compound  symmetry  theory  result
LaPtZn2Si  Imm2  r²SCAN  ε2^inter(0.5 eV) 36; ε2^inter(0.75 eV) 38; ε2^inter(1 eV) 34; ε2^inter(1.25 eV) 25; ε2^inter(1.5 eV) 21; ε2^inter(2 eV) 12
Pd3PtSi4  Pm, No. 6  r²SCAN  CIE 1976 lightness 73; redness (a*) 0.00; yellowness (b*) -4; chroma C* 4
Rb2LiBiCl6  Fm-3m  r2SCAN+rVV10  E_hull 23 meV atom⁻¹; cohesive energy (E_coh) 3.25 eV per atom; theoretical density 3.56 g cm⁻³; ΔEf with SOC -1.831 eV per atom
Sc5CS4  I4/m, No. 87  r²SCAN  elastic modulus c16 10.9 GPa
Sr8Rh3Ag2  Cmmm, No. 65  r²SCAN  volume-specific absorption cross-section σ_abs/V of a small sphere in H₂O (400–700 nm) 39 μm²/μm³; volume-specific absorption cross-section σ_abs/V of a small sphere in H₂O (700–1350 nm) 6.4 μm²/μm³
SrRh4Ge6  I-42m  r²SCAN  bulk modulus K 133 GPa
Hf4Ti3Nb  Pmm2, No. 25  r²SCAN  avg. Bader charge (Hf) 0.26 e; avg. Bader charge (Ti) 0.06 e; avg. Bader charge (Nb) -1.23 e
Au4SnSb  C2/m, No. 12  r²SCAN  theoretical VBM–CBM gap 0.0 eV
LaNb2Ga4  I4/mmm, No. 139  r²SCAN  CIE 1976 lightness 76; redness (a*) 2; yellowness (b*) -3; chroma C* 4
YMgNi  P-62m  r²SCAN  shear modulus 18.8 GPa; Young's modulus (Y) 51.9 GPa; Poisson's coefficient ν 0.38; theoretical density 4.75 g cm⁻³; hydrostatic bulk modulus 71.1 GPa; elastic anisotropy (universal index) 0.35
Zr3Ir2Au3  P-62m, No. 189  r²SCAN  free-carrier plasma frequency 3.58 eV; root-mean-square Fermi velocity 4.25 ×10⁵ m/s; product of resistivity and mean free path 17.6 ×10⁻¹⁶ Ω m²; minimum plasma energy ħω_p 3.52 eV; highest plasma frequency ωp in any direction 3.71 eV; resistivity × MFP along the best axis 17.3 ×10⁻¹⁶ Ω m²
CaEuReH6  F-43m, No. 216  r²SCAN  E_hull 2 meV atom⁻¹; cohesive energy (E_coh) 3.39 eV per atom; theoretical density 6.38 g cm⁻³; ΔEf with SOC -0.513 eV per atom